Compound; Space group; Case; Functional; Remark; Formation energy per atom [eV per atom]
VCoSi; F-43m; -; DFT (r2SCAN); doubtful: it includes the strain energy of another functional's geometry; -0.54
MgCaNH; I4_1md; -; PBE+D3(BJ); -; -0.72
In3GaSc2N6; Cm; -; DFT (LDA); doubtful: it includes the strain energy of another functional's geometry; -0.77
Cu2SrGe2; I4/mmm; -; PET-OMat-S (machine-learned potential); -; -0.37
GaVS4; Cmmm; -; DFT-PBEsol; -; -0.52
PtVSi; F-43m; -; DFT-PBE; -; -0.43
Hf2ScKSe6; Amm2; -; PET-OMat-S (machine-learned potential); -; -1.18
MnB4 (manganese tetraboride); Pnnm; FM; MS2; doubtful: it includes the strain energy of another functional's geometry; -0.24